Computed values

Sr2CrO5 (C2/m), (001) surface, no spin by r2SCAN+U => E$_{surf}$ 0.22 J/m²